DFT results

compound & symmetry & case & functional & volume [Å³ per atom] \\
\hline
rhombohedral GaB$_4$N$_5$ & R3m, No. 160 & -1% biaxial strain parallel to (10$\bar{1}$0) & PBEsol & 6.8 \\